When As2 Ga3 N1 [#36] is calculated with DFT-LDA, the mixing enthalpy with respect to P63mc GaN and P63mc GaAs is 105.4 meV atom⁻¹.